Relaxed structures from a DFT study of these cases:
- an O vacancy with added H near the interface of Al2O3 on As-terminated In0.5Ga0.5As(001)
- an O vacancy near the interface of Al2O3 on As-terminated In0.5Ga0.5As(001)

They can include metastable forms and reference structures, such as a clean host or a free molecule. Learned potentials proposed many of the starting structures, and made any amorphous part.

A periodic cell (Al58As56Ga24H5In24O80, net moment 1 μB), relaxed in HSE06:
247
Lattice="11.849 0 0 0 11.7451 0 -0.5169 -0.4714 31.2563" pbc="T T T"
As 7.943 2.089 0.212
As 4.161 4.743 0.217
As 0.912 0.729 0.252
As 8.124 7.778 0.278
As 10.659 4.869 0.425
H 5.261 5.778 0.391
As 0.667 6.533 0.506
As 9.609 9.726 0.638
As 3.463 9.353 0.653
In -0.026 2.782 1.564
In 5.804 8.758 1.552
Ga 2.667 11.49 1.609
Ga 8.535 0.035 1.739
In 5.738 2.965 1.67
Ga 2.638 5.754 1.9
Ga 9.02 5.968 1.879
In 11.708 8.648 1.879
As 4.135 1.331 3.01
As 10.104 1.415 3.106
As 7.402 4.433 3.11
As 4.215 7.221 3.181
As 7.27 10.203 3.206
As 1.436 4.146 3.294
As 1.414 10.155 3.31
As 10.164 7.325 3.516
In 5.686 -0.047 4.64
Ga 8.717 2.858 4.578
Ga 2.876 2.754 4.67
In 5.746 5.749 4.686
Ga 2.838 8.665 4.677
In 11.615 11.653 4.662
In 11.748 5.68 4.77
Ga 8.678 8.787 4.77
As 1.451 1.322 6.125
As 7.353 1.388 6.085
As 4.168 10.179 6.143
As 4.21 4.23 6.158
As 10.063 4.258 6.156
As 1.487 7.208 6.17
As 7.317 7.254 6.163
As 10.079 10.212 6.203
Ga 8.713 -0.057 7.603
In 5.804 2.806 7.645
In 11.716 2.81 7.595
Ga 2.841 5.726 7.598
Ga 8.717 5.783 7.599
In 5.76 8.733 7.645
In 11.709 8.69 7.611
Ga 2.802 11.615 7.62
As 4.192 1.33 9.097
As 10.113 1.359 9.069
As 1.457 4.292 9.066
As 7.372 4.32 9.096
As 4.183 7.201 9.069
As 10.098 7.231 9.083
As 1.45 10.153 9.099
As 7.382 10.205 9.087
In -0.143 -0.104 10.548
Ga 2.823 2.824 10.529
Ga 8.773 2.85 10.515
In -0.156 5.742 10.535
Ga 2.819 8.646 10.536
In 5.816 -0.094 10.592
In 5.759 5.769 10.576
Ga 8.752 8.736 10.555
As 1.425 1.41 12.002
As 7.426 1.434 12.023
As 10.16 4.229 12.027
As 4.186 4.258 12.045
As 1.415 7.206 12.013
As 7.371 7.247 12.009
As 4.243 10.087 11.968
As 10.142 10.191 12.049
Ga 2.854 -0.131 13.286
Ga 8.762 5.734 13.38
Ga 8.835 0.015 13.486
Ga 2.734 5.685 13.459
In -0.124 8.696 13.528
In -0.134 2.806 13.622
In 5.843 2.861 13.552
In 5.826 8.699 13.563
As 4.199 1.256 14.789
As 1.513 10.285 14.829
As 4.089 7.15 14.87
As 10.045 7.166 14.882
As 7.486 10.308 14.884
As 7.466 4.38 15.012
As 1.425 4.288 15.131
As 10.192 1.345 15.201
Ga 2.944 8.864 16.24
Ga 8.889 8.842 16.306
In 5.724 -0.16 16.37
Ga 2.8 2.546 16.355
In 5.781 5.864 16.381
In 11.569 5.805 16.515
In 0.042 -0.194 16.648
Ga 8.766 2.915 16.564
As 4.626 3.717 17.518
As 0.84 7.993 17.476
As 6.688 8.049 17.497
As 4.743 9.614 17.806
As 2.249 0.675 17.884
As 7.289 1.438 17.903
As 10.756 9.498 17.921
H 8.312 0.325 18.014
As 10.054 4.508 18.279
H 1.183 7.719 18.927
Al 3.162 3.999 19.332
Al 4.929 2.056 19.477
O 9.612 -0.293 19.759
O 1.513 4.488 19.803
O 6.881 5.95 19.813
Al -0.114 3.673 19.909
Al 6.916 7.878 19.91
O 4.715 0.436 19.964
O -0.003 1.889 19.96
Al 8.632 5.726 19.964
Al 1.534 0.97 20.214
O 6.92 9.653 20.174
O 3.877 5.251 20.425
O 8.774 7.499 20.382
Al 10.437 0.971 20.537
O 9.219 2.307 20.542
Al 8.327 10.661 20.543
Al 7.518 1.801 20.602
O 6.092 2.882 20.602
Al 5.635 10.898 20.619
Al 5.488 5.8 20.87
O 7.152 0.143 21.074
Al 2.204 5.77 21.062
O 5.458 7.567 21.106
O 0.925 -0.306 21.207
H 2.294 2.061 21.358
O 2.626 7.491 21.388
O 11.162 3.789 21.621
O 8.739 4.948 21.579
O 0.483 6.178 21.694
Al 9.787 8.21 21.69
O -0.346 8.716 21.845
O 9.128 9.852 21.89
Al 9.373 3.342 22.004
Al 4.095 8.362 21.996
O 4.652 10.13 21.96
O 10.483 0.709 22.325
Al 6.016 3.312 22.388
O 6.224 5.121 22.382
Al 1.07 7.72 22.39
Al 0.537 10.251 22.363
O 7.692 2.471 22.46
O 2.238 4.742 22.508
O 4.39 2.711 22.675
Al 0.4 4.706 22.745
Al 2.704 3.1 22.819
Al 7.896 5.844 22.91
O 9.141 7.172 22.997
O 1.892 9.342 22.997
Al 11.362 1.877 23.327
Al 9.661 10.829 23.255
O 0.979 2.887 23.399
Al 4.72 11.006 23.576
O 9.992 2.946 23.707
O 4.06 7.744 23.703
O 5.849 0.721 23.818
O 11.319 10.573 23.826
O 8.401 0.039 24.002
Al 7.411 1.534 24.008
O 3.456 0.542 24.13
O 1.201 7.304 24.123
O 6.226 3.127 24.31
O 7.005 6.915 24.332
O 6.043 9.968 24.331
Al 4.604 1.958 24.414
O 8.324 4.829 24.355
O -0.4 5.133 24.354
O 8.921 9.425 24.523
Al 2.525 8.575 24.56
O 3.094 3.224 24.72
Al 8.704 7.697 24.651
O 0.164 1.224 24.819
Al 5.29 7.136 24.791
O 3.698 9.983 24.835
Al 9.948 4.285 24.908
Al 7.6 10.47 24.917
Al 6.655 4.689 25.063
O 5.006 5.42 25.232
Al 1.482 2.38 25.304
Al -0.14 -0.378 25.351
Al 0.73 6.136 25.351
Al 2.976 -0.291 25.688
O 7.868 1.657 25.815
Al 3.518 4.576 25.834
O 1.334 10.68 25.936
O 2.361 5.83 25.983
O 9.542 6.988 25.959
Al 5.248 9.819 25.965
O 4.897 2.012 26.25
O 5.25 8.062 26.309
O 2.217 8.395 26.329
O 2.408 1.256 26.373
O 0.839 3.558 26.369
O 10.372 0.125 26.452
O 9.815 3.455 26.462
Al 9.463 1.68 26.628
O 7.032 10.229 26.561
Al 6.519 2.382 26.715
O 6.789 4.151 26.723
O 0.234 6.739 26.95
O 4.38 11.09 26.87
O 11.11 9.28 27.242
Al 10.51 7.588 27.271
Al 1.114 9.524 27.347
O 3.453 3.841 27.485
Al 2.099 6.954 27.495
Al 3.473 2.027 27.562
Al 5.157 7.609 28.048
Al 10.627 10.868 27.957
Al 1.055 3.621 28.073
Al 7.671 10.011 28.203
Al 9.655 3.716 28.316
Al 6.725 4.865 28.333
O 3.795 6.509 28.253
O 8.409 8.461 28.331
O 9.346 1.939 28.393
O 6.872 2.034 28.38
O 6.554 6.6 28.443
O 0.458 11.115 28.391
O 9.021 11.129 28.633
Al 4.734 11.204 28.63
O 1.845 2.123 28.707
O 11.301 4.108 28.746
O 1.639 5.284 28.736
O 1.752 8.438 28.672
O 8.426 4.923 28.766
O 4.679 9.148 28.785
O 4.449 1.321 28.899
O 10.298 6.774 28.859
Al 3.582 4.88 28.988
O 6.536 11.161 28.984
Al 8.406 6.872 29.108
Al 7.955 0.801 29.166
O 5.404 4.096 29.202
O 2.97 11.03 29.204
Al 1.543 0.44 29.373
Al -0.128 5.75 29.356
Al 3.04 9.27 29.593
Al 5.664 2.355 29.666
H 9.494 9.465 30.459

A periodic cell (Al58As56Ga24H5In24O80, charge -1), relaxed in HSE06:
247
Lattice="11.849 0 0 0 11.7451 0 -0.5169 -0.4714 31.2563" pbc="T T T"
As 0.922 0.749 0.246
As 7.97 2.085 0.181
As 4.192 4.769 0.225
H 5.293 5.811 0.35
As 8.134 7.771 0.279
As 10.742 4.96 0.44
As 0.753 6.619 0.525
As 9.624 9.72 0.636
As 3.485 9.387 0.657
In 0.012 2.827 1.545
In 5.829 8.784 1.549
Ga 2.698 11.534 1.597
Ga 8.562 0.063 1.71
In 5.779 3.013 1.659
Ga 2.694 5.801 1.914
Ga 9.05 6.014 1.884
In 11.731 8.704 1.904
As 4.17 1.378 2.995
As 10.132 1.458 3.077
As 7.443 4.473 3.102
As 4.254 7.272 3.191
As 7.296 10.246 3.189
As 1.47 4.189 3.283
As 1.449 10.216 3.31
As 10.194 7.363 3.526
In 5.717 0 4.63
Ga 8.754 2.9 4.569
In 11.646 -0.025 4.654
Ga 2.911 2.804 4.662
In 5.791 5.799 4.684
Ga 2.869 8.724 4.679
In -0.064 5.719 4.773
Ga 8.705 8.844 4.762
As 1.477 1.389 6.117
As 7.377 1.447 6.069
As 4.238 4.292 6.142
As 10.087 4.309 6.149
As 4.193 10.243 6.139
As 1.512 7.269 6.159
As 7.343 7.318 6.156
As 10.103 10.279 6.184
Ga 2.826 -0.057 7.617
Ga 8.737 0.009 7.594
In -0.106 2.873 7.6
In 5.833 2.875 7.634
Ga 2.869 5.793 7.59
Ga 8.741 5.846 7.593
In -0.117 8.759 7.599
In 5.785 8.798 7.646
As 4.211 1.417 9.08
As 10.128 1.428 9.062
As 1.48 4.37 9.053
As 7.389 4.393 9.086
As 4.202 7.271 9.06
As 10.113 7.307 9.061
As 1.464 10.231 9.082
As 7.4 10.286 9.074
In -0.128 -0.032 10.55
Ga 2.85 2.916 10.529
Ga 8.79 2.926 10.515
In -0.143 5.821 10.517
Ga 2.833 8.729 10.524
Ga 8.77 8.816 10.544
In 5.835 0 10.58
In 5.773 5.841 10.58
As 4.253 10.185 11.935
As 1.445 1.496 11.977
As 7.43 1.524 12.018
As 10.176 4.316 12.006
As 1.414 7.298 11.984
As 7.391 7.333 11.986
As 10.15 10.267 12.042
As 4.197 4.35 12.057
Ga 2.871 -0.039 13.277
Ga 8.77 5.814 13.373
Ga 8.84 0.101 13.481
Ga 2.729 5.803 13.459
In -0.115 8.774 13.533
In 5.845 8.806 13.526
In -0.098 2.907 13.6
In 5.864 2.958 13.583
As 4.186 1.361 14.783
As 4.066 7.336 14.814
As 1.505 10.391 14.808
As 10.044 7.25 14.881
As 7.477 10.396 14.876
As 7.434 4.547 15.002
As 10.207 1.455 15.145
As 1.445 4.388 15.115
Ga 8.861 8.918 16.313
Ga 2.925 8.995 16.26
In 5.691 -0.066 16.355
Ga 2.92 2.745 16.41
In 5.592 5.947 16.377
Ga 8.77 3.05 16.477
In -0.266 5.882 16.507
In 0.044 -0.073 16.626
As 4.755 3.828 17.541
As 0.83 8.09 17.462
As 6.661 8.095 17.492
H 8.471 0.422 17.712
As 7.367 1.469 17.746
As 2.234 0.77 17.842
As 4.765 9.722 17.842
As 10.746 9.601 17.895
As 10.089 4.526 18.258
H 1.177 7.824 18.912
Al 3.242 3.854 19.372
O 1.531 4.444 19.773
O 6.897 5.899 19.789
O 9.544 11.445 19.765
Al -0.078 3.625 19.87
Al 6.909 7.826 19.9
O -0.057 1.84 19.955
Al 8.647 5.694 19.957
Al 1.468 0.875 20.165
Al 7.426 1.728 20.202
O 6.885 9.584 20.233
O 4.433 0.351 20.411
O 8.772 7.468 20.382
Al 10.364 0.966 20.543
O 9.109 2.276 20.518
O 3.864 5.208 20.507
Al 8.265 10.636 20.537
Al 4.382 2.044 20.586
Al 5.549 10.816 20.625
O 6.082 2.777 20.69
Al 5.499 5.712 20.842
O 7.067 0.143 20.926
Al 2.189 5.665 21.053
O 5.476 7.475 21.099
O 0.817 11.34 21.129
O 2.638 7.401 21.437
H 2.183 1.823 21.456
O 11.138 3.753 21.58
O 8.732 4.927 21.58
O 0.446 6.232 21.582
Al 9.77 8.189 21.69
O 11.474 8.707 21.911
O 9.1 9.832 21.887
Al 9.294 3.281 21.988
Al 4.137 8.239 22.006
O 4.68 9.975 22.019
O 10.389 0.72 22.349
Al 6.087 3.257 22.427
O 6.221 5.073 22.386
Al 1.081 7.71 22.372
Al 0.53 10.232 22.375
O 4.328 2.597 22.486
O 1.965 4.523 22.488
O 7.738 2.508 22.628
Al 0.194 4.853 22.619
Al 2.587 2.918 22.818
Al 7.864 5.831 22.896
O 9.187 7.108 22.991
O 1.86 9.306 23.028
Al 9.666 10.815 23.226
Al 11.233 1.798 23.47
O 1.073 2.278 23.567
Al 4.74 10.927 23.573
O 10.005 3.027 23.674
O 4.07 7.672 23.724
O 5.845 0.687 23.767
O 11.345 10.693 23.826
O 8.391 -0.054 24.015
Al 7.429 1.433 23.99
O 3.481 0.461 24.129
O 1.242 7.188 24.08
O 6.054 3.1 24.299
O 11.438 5.104 24.304
O 7.022 6.991 24.262
Al 4.595 1.883 24.427
O 8.249 4.829 24.37
O 6.068 9.95 24.386
Al 2.538 8.495 24.543
O 8.982 9.359 24.542
Al 8.734 7.638 24.635
O 3.144 3.186 24.671
Al 5.334 7.121 24.798
O 3.697 9.911 24.848
Al 9.896 4.33 24.892
Al 7.652 10.379 24.977
Al 6.618 4.586 25.071
O 11.426 1.387 25.233
Al 1.425 2.341 25.341
O 5.048 5.414 25.257
Al 0.799 6.004 25.319
Al -0.26 11.356 25.44
Al 2.956 -0.363 25.666
O 7.936 1.656 25.748
Al 3.559 4.528 25.809
O 9.557 6.87 25.936
O 1.27 10.696 25.934
O 2.442 5.817 25.965
Al 5.254 9.783 25.994
O 2.381 1.218 26.324
O 4.923 1.903 26.261
O 0.906 3.634 26.333
O 5.265 8.025 26.329
O 2.168 8.376 26.303
Al 9.66 1.603 26.449
O 9.827 3.47 26.418
O 10.173 -0.193 26.5
O 7.043 10.185 26.611
Al 6.569 2.28 26.695
O 6.778 4.053 26.722
O 0.278 6.621 26.901
O 4.348 11.044 26.877
Al 10.572 7.436 27.235
O 11.119 9.131 27.303
Al 1.092 9.485 27.342
Al 3.484 1.969 27.533
O 3.481 3.784 27.46
Al 2.105 6.922 27.471
Al 10.562 10.695 28.017
Al 1.054 3.589 28.061
Al 5.165 7.547 28.058
Al 9.652 3.635 28.225
O 9.41 1.843 28.254
Al 6.725 4.771 28.33
O 3.786 6.46 28.259
Al 7.632 9.959 28.276
O 6.909 1.964 28.365
O 6.547 6.506 28.448
O 8.342 8.4 28.382
O 0.402 11.048 28.39
O 1.827 2.062 28.646
Al 4.717 11.163 28.634
O 11.289 4.015 28.732
O 1.76 8.389 28.654
O 8.427 4.824 28.761
O 1.637 5.195 28.769
O 10.295 6.673 28.834
O 4.673 9.091 28.787
O 9.009 11.022 28.78
O 4.439 1.273 28.895
Al 3.574 4.823 28.977
O 6.5 11.126 29.009
Al 8.035 0.777 29.131
Al 8.398 6.796 29.1
O 5.404 4.01 29.202
O 2.937 10.982 29.173
Al 1.508 0.388 29.343
Al -0.173 5.632 29.431
Al 5.689 2.273 29.643
Al 3.033 9.225 29.581
H 9.539 9.417 30.464
